Calculated properties

rev-vdW-DF2//r2SCAN+rVV10 run on (101) face of α-cristobalite (SiO2) bearing 4.9 single silanols (≡Si–OH) per square nanometre, reaction Zr-O-H* + ZrCl4 → Zr-O-ZrCl3* + HCl (next cycle's ligand exchange; following O-H* + ZrCl4 → O-ZrCl3* + HCl and then O-ZrCl3* + H2O → O-ZrCl2(OH)* + HCl and then O-ZrCl2(OH)* + H2O → O-ZrCl(OH)2* + HCl and then O-ZrCl(OH)2* + H2O → O-Zr(OH)3* + HCl; the grafted Zr is bonded to one O and one OH of the surface), 1.63 nm² cell (remark: not checked against measurements) finished: adsorption energy before reaction (negative if bound) = -1.67 eV, reaction energy (from the separated reactants to the separated products) = -0.37 eV, reaction energy (from the separated reactants to the separated products, at the best site found) = -0.62 eV, reaction energy (from the separated reactants to the adsorbed products, before desorption) = -0.68 eV, desorption energy of the gaseous product = 0.31 eV
ωB97M-V//r2SCAN+rVV10 run on clean β2(2×4) reconstruction of GaAs(001), reaction PH2C(CH3)3(g) → PHC(CH3)3* + H* (dissociative adsorption) at the two atoms of one dimer (bare As and bare As), the dimer is a top one, 2.55 nm² cell (remark: not checked against measurements; the adsorbed state is at another site) finished: adsorption energy before reaction (negative if bound) = -1.39 eV
HSE06-D3(BJ)//r2SCAN+rVV10 with a CCSD(T) cluster correction run on otherwise H-terminated Si(001)-(2×1) with rebonded SB steps, reaction SnH4(g) → SnH3* + H* (dissociative adsorption) at the two atoms of the upper terrace's last dimer (bare Si and bare Si), 4.73 nm² cell (remark: not checked against measurements) finished: adsorption energy before reaction (negative if bound) = -0.29 eV, reaction energy (from the separated reactants to the product) = -2.55 eV
r2SCAN+rVV10 run on bare Ta(110), reaction WCl5 → WCl4* + Cl* (dissociative adsorption), 1.23 nm² cell (remark: not checked against measurements) finished: adsorption energy before reaction (negative if bound) = -7.94 eV, reaction energy (from the separated reactants to the product, at the best site found) = -8.78 eV
HSE06-D3(BJ)//r2SCAN+rVV10 with a ωB97M-V cluster correction run on fully H-terminated diamond(111) (1 ML, one H per top-layer C), etch step (*C)3CH + HF(g) → (*C)3CF + H2(g) (HF replacing H), 0.88 nm² cell (remark: not checked against measurements) finished: adsorption energy before reaction (negative if bound) = -0.09 eV, reaction energy (from the separated reactants to the separated products) = 0.74 eV, reaction energy (from the separated reactants to the adsorbed products, before desorption) = 0.68 eV, desorption energy of the gaseous product = 0.05 eV
rev-vdW-DF2//r2SCAN+rVV10 run on (0001) face of β-Si3N4 bearing 6.0 NH2 and 6.0 NH per 100 Å², reaction N-H* + B(OiPr)3 → N-B(OiPr)2* + iPrOH (first ligand exchange), 1.50 nm² cell (remark: not checked against measurements) finished: adsorption energy before reaction (negative if bound) = -0.71 eV, reaction energy (from the separated reactants to the separated products) = -0.03 eV, reaction energy (from the separated reactants to the adsorbed products, before desorption) = -0.44 eV, desorption energy of the gaseous product = 0.41 eV
rev-vdW-DF2//r2SCAN+rVV10 run on H-covered Ge(001)-2×1, reaction GeH4(g) + H* → GeH3* + H2(g) (exchange with a surface group; the molecule's Ge atom gives one of its own H atoms to the leaving group, and takes the surface's) at a surface Sn atom next to Ge, 2.56 nm² cell (remark: not checked against measurements) finished: adsorption energy before reaction (negative if bound) = -0.19 eV, reaction energy (from the separated reactants to the separated products, at the best site found) = -0.58 eV
rev-vdW-DF2//r2SCAN+rVV10 run on Si0.5Ge0.5(100)-2×1 with one F saturating the dangling bond of each dimer atom, etch step F2(g) → F (on a further Ge and a further Si) + F (on the site's neighbour Si), with the surface's Ge-Si parted (the first reaction of F2 near the Ge-Si back bond of (*Ge)(*Si)(*SiF)GeF), at a site with one Ge that starts bonded to F at 1.75, Si at 2.40, Si at 2.47 and Ge at 2.44 Å, 1.22 nm² cell (remark: not checked against measurements; one random arrangement of the alloy) finished: adsorption energy before reaction (negative if bound) = -0.15 eV, reaction energy (from the separated reactants to the product) = -6.39 eV
HSE06-D3(BJ)//r2SCAN+rVV10 run on hydroxylated α-Al2O3(0001), with 15.3 bridging OH per nm², reaction O-H* + SiH3Cl → O-SiH3* + HCl (first ligand exchange), 1.37 nm² cell (remark: not checked against measurements) finished: adsorption energy before reaction (negative if bound) = -0.54 eV, reaction energy (from the separated reactants to the separated products) = -0.09 eV, reaction energy (from the separated reactants to the separated products, at the best site found) = -0.29 eV
rev-vdW-DF2//r2SCAN+rVV10 run on Ge(100)-(2×1), with one Br on each dimer atom, etch step (*Ge)2GeBr2 + HCl(g) → (*Ge)GeBr2Cl + *GeH (HCl breaking the Ge-Ge back bond; once the site has reacted with 1 Br2), 1.28 nm² cell (remark: not checked against measurements; includes the strain of a crowded layer; one ligand starts as a bridge to another atom) finished: adsorption energy before reaction (negative if bound) = -0.19 eV
rev-vdW-DF2//r2SCAN+rVV10 run on bare wurtzite ZnO(10-10), etch step NF3(g) → F (on 1 Zn) + F (on 2 Zn) + NF (on 1 O), with the surface's Zn-O formed, and Zn-O parted (NF3 breaking its N-F bond), 1.34 nm² cell (remark: not checked against measurements) finished: adsorption energy before reaction (negative if bound) = -0.27 eV, reaction energy (from the separated reactants to the product) = -2.75 eV
ωB97M-V//r2SCAN+rVV10 run on pristine monoclinic HfO2(-111), etch step *HfBr + HBr(g) → *HfBr-Br + H (on 1 O), where Br is shared with Hf (HBr splitting its H-Br bond; once the site has reacted with 1 HBr), 1.31 nm² cell (remark: not checked against measurements) finished: adsorption energy before reaction (negative if bound) = -0.65 eV
rev-vdW-DF2//r2SCAN+rVV10 run on AlN(10-10), with one NH2 on each top Al and one H on each top N, etch step *Al + *NH2 + HCl(g) → *Al-Cl + NH3(g) (HCl turning NH2 into NH3; once the site has reacted with 1 HCl), 0.93 nm² cell (remark: not checked against measurements) finished: adsorption energy before reaction (negative if bound) = -0.31 eV
RPBE//r2SCAN+rVV10 run on otherwise clean GaSb(110), reaction AsH2C(CH3)3(g) + CH3* → AsHC(CH3)3* + CH4(g) (exchange with a surface group; the molecule's H atom bonds to the surface group's C atom, and the rest of the molecule stays on the surface) at a surface Ga atom, a neighbouring Sb bears H, 1.58 nm² cell (remark: not checked against measurements) finished: adsorption energy before reaction (negative if bound) = -0.06 eV, reaction energy (from the separated reactants to the separated products) = -0.54 eV, reaction energy (from the separated reactants to the adsorbed products, before desorption) = -0.37 eV, desorption energy of the gaseous product = -0.17 eV
rev-vdW-DF2//r2SCAN+rVV10 run on bare MgO(100), reaction WF6 → WF5* + F* (dissociative adsorption), 1.41 nm² cell (remark: not checked against measurements) finished: adsorption energy before reaction (negative if bound) = -1.77 eV, reaction energy (from the separated reactants to the product) = -2.73 eV, reaction energy (from the separated reactants to the product, at the best site found) = -3.11 eV
r2SCAN+rVV10 run on β-ZrF4(-111) surface, ligand transfer F* + Al(CH3)3 → CH3* + AlF(CH3)2, which hands CH3 to a top Zr atom (originally bonded to 6 F), 1.80 nm² cell (remark: not checked against measurements) finished: adsorption energy before reaction (negative if bound) = -0.87 eV, reaction energy (from the separated reactants to the separated products) = 0.33 eV, reaction energy (from the separated reactants to the adsorbed products, before desorption) = -1.24 eV, desorption energy of the gaseous product = 1.57 eV
RPBE//r2SCAN+rVV10 run on fluorine-terminated bixbyite-type In2O3(111) with a F surface density of 3.4 nm⁻², ligand transfer F* + SiCl3(CH3) → Cl* + SiFCl2(CH3), which hands Cl to a top In atom (originally bonded to 3 O and 3 F), 1.78 nm² cell (remark: not checked against measurements; the reagent may bind far more strongly at the surface's O) finished: adsorption energy before reaction (negative if bound) = 0.36 eV
r2SCAN+rVV10 run on H-passivated InN(000-1), reaction CH3(g) + H* → CH4(g) (abstraction by a radical) at a surface N atom, H on three top atoms in four, 1.30 nm² cell (remark: not checked against measurements) finished: adsorption energy before reaction (negative if bound) = -0.22 eV, reaction energy (from the separated reactants to the separated products) = 0.02 eV, reaction energy (from the separated reactants to the adsorbed products, before desorption) = -0.17 eV, desorption energy of the gaseous product = 0.19 eV
r2SCAN+rVV10 run on HfF4(100) surface, ligand transfer F* + SiI4 → I* + SiFI3, which hands I to a top Hf atom (originally bonded to 6 F), 1.52 nm² cell (remark: not checked against measurements) finished: adsorption energy before reaction (negative if bound) = -0.70 eV, reaction energy (from the separated reactants to the adsorbed products, before desorption) = -0.69 eV, reaction energy (from the separated reactants to the separated products, in the surface's lowest form found) = -0.18 eV
r2SCAN+rVV10 run on amorphous AlOF, ligand transfer F* + SOCl2 → Cl* + SOFCl, which hands Cl to a top Al atom (originally bonded to 4 F and 2 O), 1.39 nm² cell (remark: not checked against measurements; one site of one small amorphous model; the starting site has a lower form) finished: adsorption energy before reaction (negative if bound) = -1.00 eV, reaction energy (from the separated reactants to the separated products) = 0.28 eV, reaction energy (from the separated reactants to the adsorbed products, before desorption) = 0.41 eV
rev-vdW-DF2//r2SCAN+rVV10 run on bare a-InGaZnO4, etch step COF2(g) → COF (on 1 Ga and 1 O) + F (on 2 Zn), with the surface's O-Ga and In-O formed (COF2 breaking its C-F bond), 1.16 nm² cell (remark: not checked against measurements; one patch of a glass that a learned potential made; the adsorbed state is a chemically bound adduct; the path starts from an adduct) finished: adsorption energy before reaction (negative if bound) = -1.01 eV
RPBE//r2SCAN+rVV10 run on 4H-SiC(0001), with one H on each top Si atom, etch step (*C)3Si• + PF5(g) → (*C)3SiF + PF4(g) (the dangling bond taking F from PF5), 0.98 nm² cell (remark: not checked against measurements; on the hexagonally stacked one of this polytype's two terraces) finished: adsorption energy before reaction (negative if bound) = 0.07 eV, reaction energy (from the separated reactants to the separated products) = -1.11 eV, reaction energy (from the separated reactants to the adsorbed products, before desorption) = -1.06 eV, desorption energy of the gaseous product = -0.05 eV
rev-vdW-DF2//r2SCAN+rVV10 run on otherwise clean InP(111)A-(2×2), reaction AsH2C(CH3)3(g) + Cl* → AsHC(CH3)3* + HCl(g) (exchange with a surface group; the molecule's H atom bonds to the surface group's Cl atom, and the rest of the molecule stays on the surface) at a surface In atom, a neighbouring P bears H, 1.80 nm² cell (remark: not checked against measurements) finished: adsorption energy before reaction (negative if bound) = -0.79 eV, reaction energy (from the separated reactants to the separated products) = 0.63 eV, reaction energy (from the separated reactants to the adsorbed products, before desorption) = 0.40 eV, desorption energy of the gaseous product = 0.23 eV
HSE06-D3(BJ)//r2SCAN+rVV10 run on LaF3(0001) surface, ligand transfer F* + BF2Cl → Cl* + BF3, which hands Cl to a top La atom (originally bonded to 9 F), 1.33 nm² cell (remark: not checked against measurements) finished: adsorption energy before reaction (negative if bound) = -1.35 eV, reaction energy (from the separated reactants to the separated products) = -0.90 eV, reaction energy (from the separated reactants to the adsorbed products, before desorption) = -1.28 eV, desorption energy of the gaseous product = 0.38 eV
HSE06-D3(BJ)//r2SCAN+rVV10 run on clean (110)-oriented InAs surface, reaction GeH4(g) → GeH3* + H* (dissociative adsorption; GeH3 goes to the In atom and H to the As atom) at two bonded surface atoms (bare In and bare As), 1.57 nm² cell (remark: not checked against measurements) finished: adsorption energy before reaction (negative if bound) = -0.44 eV, reaction energy (from the separated reactants to the product) = -0.31 eV, reaction energy (from the separated reactants to the product, at the best site found) = -0.67 eV